{"compound": "β-Si3N4(0001) with 6.0 Si-H and 6.0 NH per nm²", "system": "surface N atom (bonded to 2 Si, and to O of the adsorbate; 0.3 Å above the adsorbate-free surface's top heavy atom) beside reacted O3 (split into OH (with H from the slab, on Si), O (on Si) and O (on N)), adsorbate coverage of 0.67 per nm²", "method": "r²SCAN+rVV10", "remark": "other products may be lower", "shortest N–Si bond [Å]": 1.80, "longest N–Si bond length [Å]": 1.81, "N–O bond length to the adsorbate [Å]": 1.27}